Computed values

formula, symmetry, system, method, remark, result
CsTlBr2, R-3m, -, DSH, -, calculated largest energy gap near the Fermi level 5.458 eV; calculated E_LUMO − E_HOMO 5.458 eV
rhombohedral Sr3Bi2 (10-11), No. 167, 10.4 Å film, DFT (PBEsol), -, electron affinity χ 2.86 eV
Bi2STeI2, -, sheet, r2SCAN meta-GGA, doubtful, ionization potential 6.40 eV
monoclinic Ge5S2Se2Te, No. 8, "neutral missing Ge atom (next to 4 S, 1 Se and 1 Te), 30-atom cell", DFT (PBEsol), -, average outward displacement of the defect's nearest neighbors 0.075 Å; maximum change in position of a host atom 0.357 Å
monoclinic Mg3Zn3S4Se2, No. 8, "neutral missing Zn atom (site 2 of 3), 36-atom cell", r2SCAN meta-GGA, -, calculated largest energy gap near the Fermi level 1.378 eV; calculated E_LUMO − E_HOMO 1.378 eV
tetragonal MgAg2GeO4, No. 82, -, SevenNet-0 (machine-learned potential), -, volume per atom 14.3 Å³ per atom
tetragonal ZrTi2Fe2Cu, No. 107, -, EAM (force field), -, volume per atom 14.7 Å³ per atom
monoclinic Sc5Al3N8, No. 10, -, HSE06 hybrid DFT, -, calculated largest energy gap near the Fermi level 1.492 eV; calculated E_LUMO − E_HOMO 1.492 eV
monoclinic WMo2Se4Te2, No. 8, "sheet, 2 layers", rev-vdW-DF2, doubtful, directionally averaged hole effective mass (harmonic mean) 0.671 m₀
rhombohedral NbPo2H, No. 160, "sheet, 1 layer", HSE06+D3, -, energy of cleavage 0.35 J/m²
TlGaO2, Ima2, "(010) surface, 12.0 Å film", r2SCAN meta-GGA, -, electron affinity χ 2.54 eV
hexagonal Ca2Zn3Al (10-10), No. 194, 9.6 Å film, DFT-LDA, -, D(E) averaged from about 0.2 eV below to about 0.2 eV above EF 0.428 states/eV per atom
NbReS2Te2, Imm2, "neutral Te-on-S antisite (next to 1 Nb and 2 Re), 36-atom cell", r2SCAN meta-GGA, -, D(E) averaged from about 0.4 eV below to about 0.4 eV above EF 0.506 states/eV per atom
tetragonal CaPt2AlSi, No. 129, "neutral C in an interstitial position, 30-atom cell", DFT (PBEsol), -, D(E) averaged from about 0.4 eV below to about 0.4 eV above EF 0.405 states/eV per atom
monoclinic NbMoAs4, No. 10, -, DFT-LDA, doubtful: it includes the strain energy of another functional's geometry, ΔEf -0.44 eV/atom
alpha-V2O5, Pmmn, "(100) surface, 3.5 Å film", SG4, doubtful: it includes the strain energy of another functional's geometry, surface formation energy 0.36 J/m²